Computed values

## Ge2SiC (space group Pmm2, orthorhombic), substitutional aluminum on the carbon site, 1 of 8 replaced
GFN1-xTB (tight binding) results
density of states within about 0.4 eV of the Fermi level: 0.167 states/eV per atom

## GeSi5 (space group P3m1, trigonal), (11-20) slab, H-passivated thin film, t = 5.9 Å
optB88-vdW results
ionization energy: 5.08 eV

## L10 NiFe, (101) slab, 12.1 Å thick film
GGA-PBEsol results
net magnetic moment: 1.63 μB/atom

## B1 indium phosphide, (001) slab, 16.4 Å thick film
GGA-PBE results
surface energy: 0.39 J/m2
measured: InP (F-43m): surface energy 0.86 J/m² ((110) face, fracture surface energy)

## w-boron nitride (space group P63mc, hexagonal), neutral hydrogen interstitial, 36-atom host supercell, N-rich regime
PBE+D3 results
remark: doubtful: it includes the strain energy of another functional's geometry
formation energy: 5.08 eV

## In2AlP3 (space group Imm2, orthorhombic), (010) slab, 18.2 Å thick film
PBE+D3(BJ) results
electron affinity: 3.93 eV

## WGeSi, (110) film, thickness of about 14 Å, with substitution of the outermost Ge by Pt
r2SCAN meta-GGA results
density of states at the Fermi level: 0.352 states/eV per atom

## VSn2S6 (space group C2/m, monoclinic)
PBE+D3(BJ) results
formation energy: -0.58 eV/atom